Calculated properties

rev-vdW-DF2 gives InPbTe (space group R-3m) a volume of 38.3 Å³/atom. PET-OMAD-S (machine-learned potential) gives Cr3Ge (space group Pm-3n, #223) a volume of 11.6 Å³/atom. LDA gives In3GaTe4 (space group I422, #97) a volume of 29.2 Å³/atom. PET-OMAD-S (machine-learned potential) predicts that Mg4CuBi2Sb3 (space group Pm, #6) has a volume of 28.7 Å³/atom.